| Crystal | System | Theory | Remark | Maximum total electron ionization cross section σ_max [Å²] |
|---|---|---|---|---|
| gaseous AlMe2(OEt) | name: ethoxodimethylaluminium | binary-encounter-Bethe (BEB) theory on Hartree-Fock orbitals with an ωB97M-V threshold | this method missed its lab check | 15.6 |